Simulation summary

crystal; space group; system; method; remark; result
4H-SiC; -; B–H defect pair (B_Si–H_i), 4H polytype, charge -1, spin 1/2, on the hexagonal site of Si, about C3v symmetry; PBEsol on HSE06 geometries; -; "sum of B atomic spin populations 0.26 electrons; sum of C atomic spin populations 0.28 electrons; sum of H atomic spin populations 0.03 electrons; sum of Si atomic spin populations 0.43 electrons"
diamond cubic Si; Fd-3m; B on Si's site next to interstitial Si, charge 0, spin 1/2, about Cs symmetry; DFT-HSE06; this charge is never the stable one; "sum of B atomic spin populations 0.36 electrons; sum of Si atomic spin populations 0.64 electrons"
β-Si3N4; -; B–vacancy defect pair (B_Si–Vac_N), charge +1, spin 1/2, on the N site with 3 Si at a mean 1.73 Å, about Cs symmetry; r2SCAN on HSE06 geometries; this charge is never the stable one; "sum of B atomic spin populations 0.01 electrons; sum of N atomic spin populations 0.34 electrons; sum of Si atomic spin populations 0.64 electrons"
cubic BN; -; native B interstitial (B_i), charge 0, spin 1/2, about C2v symmetry; PBEsol on HSE06 geometries; -; "sum of B atomic spin populations 0.44 electrons; sum of N atomic spin populations 0.56 electrons"
low quartz (SiO2); -; B–N defect pair (B_Si–N_O), charge +1, spin 1/2, about C1 symmetry; r2SCAN on HSE06 geometries; -; "sum of B atomic spin populations -0.01 electrons; sum of N atomic spin populations 0.66 electrons; sum of O atomic spin populations 0.34 electrons; sum of Si atomic spin populations 0.01 electrons"
zinc-blende SiGe; F-43m; B on Ge's site next to interstitial H, an ordered alloy, charge -1, spin 1/2, about C3v symmetry; DFT-HSE06; "this charge is never the stable one; probably depends on the cell's size"; "sum of B atomic spin populations 0.11 electrons; sum of Ge atomic spin populations 0.22 electrons; sum of H atomic spin populations 0.07 electrons; sum of Si atomic spin populations 0.60 electrons"
monoclinic HfO2; P21/c; interstitial B, charge -2, spin 1/2, about C1 symmetry; PBEsol on HSE06 geometries; this charge is never the stable one; "sum of B atomic spin populations 0.40 electrons; sum of Hf atomic spin populations 0.28 electrons; sum of O atomic spin populations 0.32 electrons"
GaN; -; B–N defect pair (B_Ga–N_i), charge +2, spin 1/2, about Cs symmetry; DFT-HSE06; -; "sum of B atomic spin populations -0.01 electrons; sum of Ga atomic spin populations 0.10 electrons; sum of N atomic spin populations 0.91 electrons"
Si2N2O; Cmc21; B on Si's site next to interstitial H, charge +1, spin 1/2, about C1 symmetry; DFT-HSE06; -; "sum of B atomic spin populations -0.01 electrons; sum of H atomic spin populations 0.00 electrons; sum of N atomic spin populations 0.93 electrons; sum of O atomic spin populations 0.08 electrons; sum of Si atomic spin populations 0.00 electrons"
MgO; -; B on the Mg site (B_Mg), charge 0, spin 1/2, about C3v symmetry; DFT-HSE06; -; "sum of B atomic spin populations 0.66 electrons; sum of Mg atomic spin populations 0.05 electrons; sum of O atomic spin populations 0.28 electrons"